Computed values

Crystal & Space group & Case & Functional & Formation enthalpy [eV] \\
\hline
TiPt3S3Se5 & Cm & neutral S-on-Se antisite (site 2 of 5), 24-atom cell, from the pure elements & r²SCAN+D3(BJ) & -0.2 \\